crystal; case; theory; remark; result
an O vacancy near the interface of amorphous HfO2 on amorphous InGa3Zn2O8; 4.4 Å into the amorphous HfO2 from interface 1, at a site bonded to 3 Hf; hybrid DFT (HSE06); "one site in one model; one charge is only metastable; this method missed its lab check; includes rebonding"; "ε_vert(0→+1) − E_VBM(a-InGa3Zn2O8) 3.36 eV; reorganisation energy released in charge state +1 after vertical charge transition from 0 1.15 eV; 1D configuration coordinate offset ΔQ, charge states +1/0 20.5 amu^½ Å"
V_O near the a-Al2O3/a-InGa3Zn2O8 interface; d = 4.9 Å from interface 1 into a-InGa3Zn2O8, first shell 1 Ga / 1 In / 1 Zn; hybrid DFT (HSE06); "one site in one model; a metastable level; the glass itself may hold the carrier; this method missed its lab check; includes rebonding"; "ε_vert(+1→0) − E_VBM(a-InGa3Zn2O8) 3.37 eV; reorganisation energy released in charge state 0 after vertical charge transition from +1 0.66 eV; ε_vert(0→+1) − E_VBM(a-InGa3Zn2O8) 1.45 eV; reorganisation energy released in charge state +1 after vertical charge transition from 0 1.26 eV; 1D configuration coordinate offset ΔQ, charge states +1/0 6.3 amu^½ Å"